TmCrF6 (Fm-3m) was studied in r²SCAN+U, where its K_0 equals 103 GPa.
ZrMoN (P4/nmm) was studied in r2SCAN meta-GGA, where its K_0 equals 257 GPa.
FeNi8 (P-31m) was studied in r2SCAN meta-GGA, where its K_0 equals 216 GPa.
Ti₆GaSb (Pm3̄) was studied in r2SCAN meta-GGA, where its K_0 equals 117 GPa.
Cr₃Pt (Pm3̄n) was studied in r2SCAN meta-GGA, where its K_0 equals 122 GPa.
Within r2SCAN meta-GGA, Fe₁₄ZnGe (Cmmm) is found to have a K_0 of 163 GPa.
Mg2SnSiN4 (I-42m) was studied in r²SCAN+rVV10, where its K_0 equals 166 GPa.
BaMgH4 (Cmcm) was studied in r2SCAN meta-GGA, where its K_0 equals 37 GPa.
Within r2SCAN meta-GGA, strontium hexagallate (P6₃mc) is found to have a K_0 of 188 GPa.
Within r2SCAN meta-GGA, Zn₃BeTe₄ (P4̄3m) is found to have a K_0 of 52 GPa.
Sc₃InS₆ (I4₁/amd) was studied in r²SCAN+rVV10, where its K_0 equals 62 GPa.
Y4NiGe8 (Pmm2) was studied in r2SCAN meta-GGA, where its K_0 equals 84 GPa.